Computed values

Al2SeS, sheet, +1.5% biaxial strain in its plane by HSE06 -> electron affinity 3.77 eV
InCl, 2D sheet, at the lattice parameters of InBr by LDA -> electron affinity 2.82 eV
SnS, 2D sheet, at the lattice parameters of SnSe by HSE06@PBE -> electron affinity 3.19 eV
ordered WS1.5Se0.5, 2D sheet, in-plane uniaxial ε = -0.5%, ⊥ shortest lattice translation by optB88-vdW (remark: doubtful) -> electron affinity 3.62 eV
WS2, 2D sheet, at the lattice parameters of WSe2 by PBE0@PBE -> electron affinity 4.08 eV
BiSbTe3, 2D sheet by r²SCAN -> electron affinity 4.35 eV
SnCl2, 2D sheet by SCAN -> electron affinity 4.33 eV
Hf2TiS3Se3, sheet, +2% biaxial strain in its plane by SCAN (remark: doubtful) -> electron affinity 5.35 eV
Sb2OTe2, 2D sheet by PBE -> electron affinity 3.72 eV
ZrSSe, 2D sheet, +1% equibiaxial in-plane strain by HSE06 (remark: doubtful) -> electron affinity 4.92 eV
WSe2, 2D sheet by PBE -> electron affinity 3.55 eV
InSe, 2D sheet, +0.5% equibiaxial in-plane strain by HSE06 -> electron affinity 4.29 eV
W3MoSe6Te2, 2D sheet by LDA (remark: doubtful) -> electron affinity 3.69 eV
BiSb3S6, 2D sheet by HSE06 -> electron affinity 4.86 eV
ordered In0.5Ga0.5S, 2D sheet, at the lattice parameters of InGaSe2 by HSE06 -> electron affinity 4.73 eV
CaH2O2, 2D sheet by LDA+U -> electron affinity 1.39 eV